Compound; Method; Remark; E_seg relative to the most stable bulk Ru site (negative = bound) [eV]
nitrogen diffusion along the (10-13)[1-210] symmetric tilt grain boundary in hexagonal close-packed ruthenium; RPBE; the same calculation in r2SCAN missed its lab check; -1.26